First-principles data

formula	case	method	remark	result
gas-phase dissociative ionization e⁻ + GaCl2(OtBu) → GaCl(OtBu) + Cl⁺ + 2 e⁻	-	B2GP-PLYP-D3(BJ)//ωB97X-D3(BJ)	not checked against measurements	thermochemical threshold energy at 0 K 17.07 eV
clean α-Al2O3(0001)	C atom (bonded to 3 C and Pt) of intact adsorbed Pt(MeCp)Me3, adsorbed at an areal density of 0.73/nm²	HSE06 ΔSCF on r2SCAN+rVV10 geometries	not checked against measurements	core-level C 1s binding-energy shift (relative to C bonded to 3 C and Pt in gaseous Pt(MeCp)Me3) 0.10 eV